{"compound": "SrCaInAl", "space_group": "F-43m, No. 216", "method": "r2SCAN meta-GGA", "permittivity at 633 nm (ε1)": -8.3, "permittivity at 633 nm (ε2)": 13}
{"compound": "Sc5MgIr6", "space_group": "Immm, No. 71", "method": "r2SCAN meta-GGA", "permittivity at 633 nm (ε1)": -9.6, "permittivity at 633 nm (ε2)": 14}
{"compound": "ThSbSe", "space_group": "P4/nmm, No. 129", "method": "r2SCAN+rVV10", "permittivity at 633 nm (ε1)": 4.2, "permittivity at 633 nm (ε2)": 5.7}
{"compound": "La2MgPd4Sn3", "space_group": "P-4m2", "method": "r2SCAN meta-GGA", "permittivity at 633 nm (ε1)": -2.4, "permittivity at 633 nm (ε2)": 13}
{"compound": "MgCo4In", "space_group": "F-43m", "method": "r2SCAN meta-GGA", "permittivity at 633 nm (ε1)": -13, "permittivity at 633 nm (ε2)": 15}
{"compound": "SrMoMnP2", "space_group": "I-4m2", "method": "r2SCAN meta-GGA", "permittivity at 633 nm (ε1)": 4.3, "permittivity at 633 nm (ε2)": 15}
{"compound": "LiRaPo2", "space_group": "P4/nmm, No. 129", "method": "r2SCAN+rVV10", "permittivity at 633 nm (ε1)": 2.7, "permittivity at 633 nm (ε2)": 0.85}
{"compound": "Sc2AuAl", "space_group": "P4/mmm, No. 123", "method": "r2SCAN meta-GGA", "permittivity at 633 nm (ε1)": -3.4, "permittivity at 633 nm (ε2)": 19}
{"compound": "NbMnNiPt", "space_group": "Pmmm, No. 47", "method": "r2SCAN meta-GGA", "permittivity at 633 nm (ε1)": 7.2, "permittivity at 633 nm (ε2)": 37}
{"compound": "LaY4Mg", "space_group": "P4/mmm, No. 123", "method": "r2SCAN meta-GGA", "permittivity at 633 nm (ε1)": -1.4, "permittivity at 633 nm (ε2)": 18}
{"compound": "La2Ni4Ga5", "space_group": "Fmmm, No. 69", "method": "r2SCAN meta-GGA", "permittivity at 633 nm (ε1)": 1.1, "permittivity at 633 nm (ε2)": 18}
{"compound": "CaCu8P4", "space_group": "I4/m", "method": "r2SCAN meta-GGA", "permittivity at 633 nm (ε1)": 8.4, "permittivity at 633 nm (ε2)": 13}
{"compound": "Ba2AgAuBi2", "space_group": "P-6m2, No. 187", "method": "r2SCAN+rVV10", "permittivity at 633 nm (ε1)": 15, "permittivity at 633 nm (ε2)": 25}
{"compound": "Y2Ru5B4", "space_group": "Fmmm, No. 69", "method": "r2SCAN meta-GGA", "permittivity at 633 nm (ε1)": 0.33, "permittivity at 633 nm (ε2)": 12}
{"compound": "Ca2InSn3", "space_group": "Cmmm, No. 65", "method": "r2SCAN meta-GGA", "permittivity at 633 nm (ε1)": -16, "permittivity at 633 nm (ε2)": 18}
{"compound": "Ta3Nb3Rh2", "space_group": "Pmm2, No. 25", "method": "r2SCAN meta-GGA", "permittivity at 633 nm (ε1)": -4.1, "permittivity at 633 nm (ε2)": 38}
{"compound": "ZrTi5N6", "space_group": "C2/m, No. 12", "method": "r2SCAN meta-GGA", "permittivity at 633 nm (ε1)": -9.2, "permittivity at 633 nm (ε2)": 2.5}
{"compound": "HfZn3", "space_group": "R-3m, No. 166", "method": "r2SCAN meta-GGA", "permittivity at 633 nm (ε1)": -2.7, "permittivity at 633 nm (ε2)": 18}
{"compound": "Ca5Pd4In", "space_group": "P4/mmm, No. 123", "method": "r2SCAN meta-GGA", "permittivity at 633 nm (ε1)": -10, "permittivity at 633 nm (ε2)": 7.6}
{"compound": "ScIr2Zn", "space_group": "P4/mmm, No. 123", "method": "r2SCAN meta-GGA", "permittivity at 633 nm (ε1)": 3.2, "permittivity at 633 nm (ε2)": 25}
{"compound": "Mg3Co4Si4", "space_group": "I-43m, No. 217", "method": "r2SCAN meta-GGA", "permittivity at 633 nm (ε1)": 8.8, "permittivity at 633 nm (ε2)": 9.8}
{"compound": "Pd3Ag", "space_group": "I4/mmm, No. 139", "method": "r2SCAN meta-GGA", "permittivity at 633 nm (ε1)": -11, "permittivity at 633 nm (ε2)": 19}
{"compound": "Ti4GeAsN2", "space_group": "P-6m2, No. 187", "method": "r2SCAN meta-GGA", "permittivity at 633 nm (ε1)": 0.97, "permittivity at 633 nm (ε2)": 24}
{"compound": "Sr2In5Sn4", "space_group": "C2/m, No. 12", "method": "r2SCAN meta-GGA", "permittivity at 633 nm (ε1)": -9.5, "permittivity at 633 nm (ε2)": 26}
{"compound": "LiAg2Ge", "space_group": "Fm-3m, No. 225", "method": "r2SCAN meta-GGA", "permittivity at 633 nm (ε1)": -2.7, "permittivity at 633 nm (ε2)": 3.0}
{"compound": "SrIn2GeSi", "space_group": "P3m1, No. 156", "method": "r2SCAN meta-GGA", "permittivity at 633 nm (ε1)": 17, "permittivity at 633 nm (ε2)": 20}
{"compound": "BaRu4Ge4", "space_group": "I4/m, No. 87", "method": "r2SCAN meta-GGA", "permittivity at 633 nm (ε1)": 4.8, "permittivity at 633 nm (ε2)": 19}
{"compound": "Y4Ga12Al", "space_group": "Im-3m", "method": "r2SCAN meta-GGA", "permittivity at 633 nm (ε1)": -17, "permittivity at 633 nm (ε2)": 32}
{"compound": "LaMg5Sb4", "space_group": "P-3m1", "method": "r2SCAN+rVV10", "permittivity at 633 nm (ε1)": 13, "permittivity at 633 nm (ε2)": 3.5}
{"compound": "La2ZnGe3", "space_group": "Fmmm, No. 69", "method": "r2SCAN meta-GGA", "permittivity at 633 nm (ε1)": -1.4, "permittivity at 633 nm (ε2)": 14}
{"compound": "LaNb2N3", "space_group": "Immm, No. 71", "method": "r2SCAN meta-GGA", "permittivity at 633 nm (ε1)": 2.4, "permittivity at 633 nm (ε2)": 17}
{"compound": "Mg2Ag2Au3", "space_group": "C2/m, No. 12", "method": "r2SCAN meta-GGA", "permittivity at 633 nm (ε1)": -16, "permittivity at 633 nm (ε2)": 8.6}